Formula; Symmetry; Method; Mean atoms-in-molecules (AIM) charge on Sr [e]; Mean atoms-in-molecules (AIM) charge on P [e]; Mean atoms-in-molecules (AIM) charge on F [e]
Sr(PF6)F; P-1; r²SCAN; 1.77; 4.01; -0.82